Calculated properties

The recoil ejection of F from the surface of H-passivated Si(110) (initially one H per top-layer Si) with HF added at a coverage of 1.6 nm⁻² (outermost F atom with 1 F-Si bond to the surface, recoil along the outward surface normal, 1.25 nm² cell, 0 K) was studied in r2SCAN molecular dynamics (remark: this method missed its lab check on differences between elements' cohesive energies; may be off, as the trajectory didn't conserve energy well; from the kinematics of one elastic head-on hit from behind, so not a sputtering threshold), where its minimum He ion energy to give the threshold recoil equals 8.92 eV, its minimum Ne ion energy to give the threshold recoil equals 5.13 eV, its minimum Ar ion energy to give the threshold recoil equals 5.87 eV, its minimum Kr ion energy to give the threshold recoil equals 8.51 eV, its minimum Xe ion energy to give the threshold recoil equals 11.6 eV and its minimum electron energy to give the threshold recoil equals 42.6 keV. The recoil ejection of O from the surface of bare monoclinic HfO2(001) in a rearranged form (PKA: O with 4 O–Hf bonds to the surface, depth from topmost atom: 2.13 Å, direction: outward normal, cell: 1.06 nm², temperature: 0 K) was studied in r2SCAN molecular dynamics (remark: not checked against measurements; it probably has to squeeze past another atom; from the kinematics of one elastic head-on hit from behind, so not a sputtering threshold), where its minimum He ion energy to give the threshold recoil equals 21.1 eV, its minimum Ne ion energy to give the threshold recoil equals 13.7 eV, its minimum Ar ion energy to give the threshold recoil equals 16.6 eV, its minimum Kr ion energy to give the threshold recoil equals 25.1 eV, its minimum Xe ion energy to give the threshold recoil equals 34.9 eV and its minimum electron energy to give the threshold recoil equals 90.6 keV.